First-principles data

According to time-dependent r2SCAN, Zr9Mo4O3 (P63/mmc) has a main peak position of the TDDFT energy-loss function of 19.8 eV.

According to r2SCAN+rVV10, Cu2InTe3 (Cc, no. 9) has an atomic volume of 27.8 Å³ per atom.

At the DFT-r2SCAN level, BiCa2O6Sc (P2_1/c, no. 14) shows an incompressibility of 146 GPa.

According to r2SCAN+rVV10, AsSc3Te2 (C2/m, no. 12) has a crystallographic density Dx of 5.46 g/cc, an energy relative to the most stable decomposition products of 41 meV per atom, a cohesive energy of 4.91 eV per atom and a DOS at EF of 0.56 per eV per atom.

At the DFT-r2SCAN level, rock-salt ScS (Fm-3m) (spin-orbit: if heavy) shows a r2SCAN electron-phonon resistivity at 300 K in the lowest-resistivity direction, including any SOC correction of 31.75 μΩ·cm, a resistivity anisotropy ρ_max/ρ_min (r2SCAN, with any spin-orbit correction) of 1.00, a r2SCAN Ziman electron-phonon resistivity at 77 K, SOC-corrected where applicable of 5.37 μΩ·cm, a d ln ρe-ph/dT at T = 300 K (r2SCAN, SOC-corrected where applicable) of 0.358 % per K, a Drude relaxation time at 300 K (r2SCAN, with any spin-orbit correction) of 3.4 fs and a Drude plasma energy at the r2SCAN level, with any correction for the spin-orbit interaction of 6.70 eV.

At the r2SCAN+rVV10 level, BiHg2I2 (P2_1/c, no. 14) shows a G of 6 GPa and an E of 16 GPa.

At the DFT-r2SCAN level, Ba2LaO6Ta (C2/m, no. 12) shows an atomic volume of 16.2 Å³ per atom.

According to r2SCAN+U, LTT La2NiO4 has an incompressibility of 137 GPa.

At the anisotropic Eliashberg theory in r2SCAN level, CaGa (Cmcm) shows a superconducting transition temperature from anisotropic Eliashberg theory in r2SCAN, including any correction for spin-orbit coupling of 1.9 K.

At the DFT-r2SCAN level, Sc2Cu17 (R-3m) shows a magnetic moment per atom of 0.00 Bohr magnetons per atom.

According to r2SCAN+rVV10, Ca3LaIn4 (R-3m) has an atomic volume of 28.6 Å³ per atom.

According to r2SCAN+rVV10, Sb3Te2 (P-3m1, no. 164) has an atomic volume of 32.0 Å³ per atom.

According to r2SCAN+U, B2Fe2K2O7 (P321, no. 150) has a min. optical phonon freq. (Γ point) of 38 cm⁻¹.

According to DFT-r2SCAN, the (001) facet of ordered Hf0.2Zr0.8C (I4/mmm, no. 139) has a work function φ of 4.04 eV.

At the HSE06+D3 level, Bi2O9Si3 (P6_3/m, no. 176) shows a calculated bandgap energy of 5.14 eV.

According to Boltzmann equation in the hybrid HSE06, Al2NZr3 (P4_132, no. 213) has a coherence (tunnelling) conductivity normalised to total κL at 300 K (HSE06 + BTE) of 2.09 % and a mean fractional phonon linewidth ⟨Γ/ω⟩ at T = 300 K from HSE06 of 0.6 %.